crystal, space group, case, functional, remark, energy relative to the Cm order with 39% unlike pairs [meV/atom]
Ge2SeTe, "Cm, monoclinic", "Cm ordering, 56% unlike pairs", DFT-LDA, doubtful: it includes the strain energy of another functional's geometry, 0.192
CdHgTe2, "Cm, monoclinic", "Cm ordering, 56% unlike pairs", GGA-PBE, doubtful: it includes the strain energy of another functional's geometry, -0.959